{"compound": "Hf(OEt)4 adsorbed on hydroxylated monoclinic ZrO2(-111), with 4.5 bridging OH per nm²", "system": "not dissociated, surface concentration 0.56E14 cm-2", "method": "r²SCAN+rVV10", "remark": "a bond of the surface opens", "length of the shortest adsorbate-to-surface O-Zr bond [Å]": 2.17, "length of the shortest adsorbate-to-surface Hf-O bond [Å]": 2.14, "shortest hydrogen bond donated by surface O-H groups, H···O distance [Å]": 1.87, "largest change in Hf-O bond length on adsorption [Å]": 0.260, "largest change in C-O bond length on adsorption [Å]": 0.030}